Compound	Case	Method	Remark	Result
polar orthorhombic (Pca21) ZrO2 with Ce on 6.25% of the cation sites	(111) film at 0% biaxial strain, one quasi-random Zr30Ce2O64 cell, single domain, axis 1 the long one and 3 along the polarization as counted from fluorite	r2SCAN+rVV10	not checked against measurements	piezoelectric constant d33,f of a clamped film (along its normal) -2.90 pm/V
wurtzite AlN with 16.7% Ca and 16.7% Zr on the cation sublattice	(0001) layer biaxially strained by -1%, one quasi-random Al32Ca8Zr8N48 structure, one polar domain	PBEsol	the same calculation in r2SCAN+rVV10 missed its lab check	piezoelectric constant d33,f of a clamped film (along its normal) 7.67 pm/V
polar Pca2₁ phase of HfO2 with 12.5 cat.% Al and compensating vacancies on 3.12% of O sites	film orientation (001), biaxial strain -2%, alloy model: one Hf28Al4O62 SQS, domain state: single, tensor axes: 1 = long axis, 3 = P direction from the fluorite reference	PBEsol	not checked against measurements; a more distorted form of the stress-free polar phase is lower	piezoelectric constant d33,f of a clamped film (along its normal) -4.69 pm/V
wurtzite GaN with 8.33% Ca and 8.33% Zr on the cation sublattice	(0001) layer biaxially strained by -2%, one quasi-random Ga40Ca4Zr4N48 structure, one polar domain	r2SCAN+rVV10	this method missed its lab check	piezoelectric constant d33,f of a clamped film (along its normal) 2.24 pm/V
polar orthorhombic (Pca21) ZrO2 with Si on 6.25% of the cation sites	(001) film at -3% biaxial strain, one quasi-random Zr30Si2O64 cell, single domain, axis 1 the long one and 3 along the polarization as counted from fluorite	r2SCAN	not checked against measurements; functionals disagree widely	piezoelectric constant d33,f of a clamped film (along its normal) 0.96 pm/V
wurtzite AlN with 16.7% Mg and 16.7% Si on the cation sublattice	(0001) layer biaxially strained by +3%, one quasi-random Al32Mg8Si8N48 structure, one polar domain	r2SCAN	the same calculation in r2SCAN+rVV10 missed its lab check	piezoelectric constant d33,f of a clamped film (along its normal) 7.61 pm/V
polar Pca2₁ phase of ZrO2 with 12.5 cat.% Lu and compensating vacancies on 3.12% of O sites	no applied stress, random alloy modelled by one Zr28Lu4O62 SQS, single-domain, axis convention: 1 the longest axis, 3 parallel to P on the fluorite-referenced branch	HSE06	not checked against measurements; the polar phase is strongly distorted; functionals disagree widely	piezoelectric constant d33,f of a clamped film (along c) -0.56 pm/V
wurtzite Zn0.67Mg0.33O doped with Y (12.5% of cation sites), charge-compensated by cation vacancies (6.25% of cation sites)	fully relaxed, single Zn23Mg16Y6O48 SQS, single domain	r2SCAN	the same calculation in r2SCAN+rVV10 missed its lab check	piezoelectric constant d33,f of a clamped film (along c) 11.07 pm/V
wz-AlN with a cation-site La concentration of 16.7%	(0001) layer biaxially strained by +2%, one quasi-random Al40La8N48 structure, one polar domain	r2SCAN	the same calculation in r2SCAN+rVV10 missed its lab check	piezoelectric constant d33,f of a clamped film (along its normal) 5.19 pm/V
wz-GaN with a cation-site Sc concentration of 25%	(0001) layer biaxially strained by +3%, one quasi-random Ga36Sc12N48 structure, one polar domain	PBEsol	the same calculation in r2SCAN+rVV10 missed its lab check	piezoelectric constant d33,f of a clamped film (along its normal) 12.07 pm/V
polar Pca2₁ phase of Hf0.5Zr0.5O2 with 6.25 cat.% Ca and compensating vacancies on 3.12% of O sites	film orientation (001), biaxial strain -2%, alloy model: one Hf15Zr15Ca2O62 SQS, domain state: single, tensor axes: 1 = long axis, 3 = P direction from the fluorite reference	r2SCAN+rVV10	not checked against measurements	piezoelectric constant d33,f of a clamped film (along its normal) -1.69 pm/V
wz-Al0.67Sc0.33N with a cation-site La concentration of 8.33%	(0001) layer biaxially strained by +3%, one quasi-random Al28Sc16La4N48 structure, one polar domain	LDA	the same calculation in r2SCAN+rVV10 missed its lab check	piezoelectric constant d33,f of a clamped film (along its normal) 22.03 pm/V